DFT results

compound & symmetry & system & method & remark & lowest principal elastic dipole moment at charge 0 (positive sign: defect expands the lattice) [eV] & middle principal value of the elastic dipole tensor P$_{ij}$ at q = 0 (positive = expands the crystal) [eV] & largest principal value of the elastic dipole tensor in charge state 0 (positive for lattice expansion) [eV] \\
\hline
4H-silicon carbide & P6$_{3}$mc & sulfur dopant on a carbon site next to a silicon-site vacancy (S$_{\mathrm{C}}$–V$_{\mathrm{Si}}$), minimum-energy configuration at every charge state & DFT-HSE06 & the spin is unsure; not checked against measurements & 9.3 & 11.7 & 11.7 \\